First-principles data

| Compound | Functional | Remark | Thermochemical threshold E$_{th}$(0 K) [eV] |
|---|---|---|---|
| the gas-phase ion-pair formation e⁻ + IrCp(C2H4)(CO) → IrCp(C2H4)⁻ + CO⁺ + e⁻ | r²SCAN-D4//ωB97X-D3(BJ) | not checked against measurements | 15.85 |